DFT results

formula & space group & method & electron band mass [m₀] \\
\hline
BaMoTeO5F2 & P21/c & r2SCAN meta-GGA & 4.30 \\
β-CoO$_2$H & - & r2SCAN+U & 1.40 \\